DFT results

Within HSE06 hybrid DFT, BaCu2O2 (I41/amd) (biaxially strained by -3% in the (110) plane) (remark: doubtful: two programs disagree under PBEsol) is found to have a strain energy per atom of 10.61 meV/atom.